Formula & Symmetry & System & Method & Remark & Result \\
\hline
trigonal BiInAuNi$_{3}$ & P3m1, trigonal & neutral V$_{\mathrm{Ni}}$ (next to 2 Au, 3 Bi, 3 In and 6 Ni), 36-atom cell, from the pure elements & DFT (r2SCAN) & - & E$_{form}$ -0.63 eV \\
monoclinic Au$_{2}$MgF$_{8}$ & C2/m, monoclinic & - & PET-MAD-S 1.6+D3(BJ) (machine-learned potential) & - & formation energy per atom -1.89 eV per atom \\
KNa2CrO4 & I-42m & (100) surface, 8.6 Å film & DFT (r2SCAN) & - & mean nearest-neighbour distance 1.956 Å; distance between the top and bottom atomic planes of the slab 7.629 Å; shortest interatomic distance 1.665 Å \\
(100)-oriented tetragonal AuSrP surface & I$\bar{4}$m2, tetragonal & 8.6 Å film & hybrid DFT (HSE06) & doubtful: it includes the strain energy of another functional's geometry & E$_{surf}$ 0.92 J m⁻² \\
triclinic ordered Ge$_{1.5}$Si$_{5.5}$C & P1, triclinic & B$_{\mathrm{C}}$ (next to 4 Si), 1 in 4 & DFT (r2SCAN) & - & near-Fermi-level density of states (DOS, window half-width ≈ 0.4 eV) 0.092 states/eV per atom \\
rhombohedral Ni$_{3}$Mn$_{2}$Ge & R$\bar{3}$m, rhombohedral & neutral V$_{\mathrm{Ge}}$, 24-atom cell & r²SCAN+rVV10 & - & near-Fermi-level density of states (DOS, window half-width ≈ 0.4 eV) 0.625 states/eV per atom; spin polarisation in the vicinity of the Fermi level -31.36 %; net spin magnetic moment per cell 37.16 Bohr magnetons; max. atomic spin moment m$_{s}$ 4.077 Bohr magnetons \\
Ga2AsSb & Cm & Pb substituting for Ga (site 4 of 8), 1 in 24 & DFT (LDA) & doubtful: it includes the strain energy of another functional's geometry & substitution energy E$_{sub}$ 1.23 eV \\
(11$\bar{2}$0)-oriented trigonal Zn$_{2}$CdMgTe$_{4}$ surface & P3m1, trigonal & 6.6 Å film & hybrid DFT (HSE06) & - & E$_{surf}$ 0.25 J m⁻² \\
rhombohedral Os$_{2}$Ba$_{6}$N$_{6}$O & R$\bar{3}$, rhombohedral & neutral V$_{\mathrm{Os}}$, 30-atom cell & vdW-DF & - & near-Fermi-level density of states (DOS, window half-width ≈ 0.4 eV) 0.605 states/eV per atom; spin polarisation in the vicinity of the Fermi level 3.90 %; net spin magnetic moment per cell 0.551 Bohr magnetons; max. atomic spin moment m$_{s}$ 0.199 Bohr magnetons \\
orthorhombic RhIr$_{3}$Ru$_{2}$Zr$_{2}$ & Fmmm, orthorhombic & - & DFT (r2SCAN) & - & volume per atom 15.4 Å3/atom \\
(010)-oriented orthorhombic RuTi$_{3}$ surface & Cmcm, orthorhombic & 13.3 Å film & DFT (PBEsol) & - & near-Fermi-level density of states (DOS, window half-width ≈ 0.2 eV) 1.101 states/eV per atom \\
orthorhombic YbLaSeS$_{2}$ & Cmc2$_{1}$, orthorhombic & - & DFT (PBEsol) & - & speed of sound (longitudinal, polycrystalline) 4.509 km s⁻¹; polycrystalline transverse sound velocity 2.455 km s⁻¹; Debye characteristic temperature from elastic data 283.4 K \\
orthorhombic MgCaSr$_{2}$Cl$_{8}$ & Immm, orthorhombic & - & hybrid DFT (HSE06) & - & volume per atom 29.4 Å3/atom \\
(100)-oriented tetragonal Zn$_{5}$S$_{2}$SeTe$_{2}$ surface & I$\bar{4}$m2, tetragonal & 4.0 Å film & r²SCAN+rVV10 & - & calculated minimum direct band gap 2.095 eV \\
(100)-oriented tetragonal ZnPdPtSc surface & I$\bar{4}$m2, tetragonal & 4.1 Å film & DFT (r2SCAN) & - & E$_{vac}$ − E$_{F}$ 3.80 eV \\
Mg2CdHgSe4 & P3m1 & (11-20) surface, 8.6 Å film & HSEsol & - & calculated minimum direct band gap 2.376 eV \\
rhombohedral Sc$_{4}$Pb$_{2}$BaO$_{9}$ & R$\bar{3}$m, rhombohedral & - & hybrid DFT (HSE06) & - & volume per atom 14.1 Å3/atom \\
Cs2Pb2STe2 & C2/m & neutral Pb vacancy, 28-atom cell, from the pure elements & hybrid DFT (HSE06) & doubtful: it includes the strain energy of another functional's geometry & E$_{form}$ 1.12 eV \\
monoclinic Al$_{5}$Cu$_{7}$Zr & C2, monoclinic & - & hybrid DFT (HSE06) & - & near-Fermi-level density of states (DOS, window half-width ≈ 0.4 eV) 0.221 states/eV per atom \\
orthorhombic PtY$_{2}$ & Pnma, orthorhombic & Ag$_{\mathrm{Pt}}$, 1 in 8 & DFT (r2SCAN) & - & substitution energy E$_{sub}$ 2.42 eV \\
(100)-oriented orthorhombic SrO$_{3}$ surface & Aea2, orthorhombic & 11.7 Å film & MACE-MPA-0+D3(BJ) (machine-learned potential) & - & E$_{surf}$ 0.58 J m⁻² \\
Sc8CS4 & R-3m & - & DFT (PBEsol) & - & near-Fermi-level density of states (DOS, window half-width ≈ 0.4 eV) 0.545 states/eV per atom \\
MnS2O6F2 & P-3 & sheet, 2 layers & r²SCAN+rVV10 & - & calculated energy gap 4.19 eV \\
triclinic ordered Cd$_{0.25}$Zn$_{0.75}$Te & P1, triclinic & - & DFT (r2SCAN) & - & length of lattice vector a 4.392 Å; b-axis length 7.623 Å; lattice parameter c 7.636 Å \\